DFT results

According to HSE06, MgPtCuGa [F-43m] has a DOS near E_F (about ±0.2 eV) of 0.247 states/eV per atom, a mean carrier speed at the Fermi energy of 12.85 10⁵ m/s, a Voigt–Reuss–Hill shear modulus of 35.19 GPa, a Hill Young's modulus E_H of 96.62 GPa, an elastic modulus C11 of 141.3 GPa and an elastic modulus C12 of 119.6 GPa. According to rSCAN, SrPtAl [P-62m] (same cell size and shape as CaPtAl) has a DOS near E_F (about ±0.2 eV) of 0.454 states/eV per atom. According to HSE06, InCdVBr6 [P312] has a DOS near E_F (about ±0.2 eV) of 0.092 states/eV per atom, a spin polarization P close to the Fermi level of -70.01 % and a largest on-site spin moment of 2.639 μB. According to WC, Sc2GeSe [R-3m] has a DOS near E_F (about ±0.2 eV) of 0.222 states/eV per atom and a mean carrier speed at the Fermi energy of 5.169 10⁵ m/s.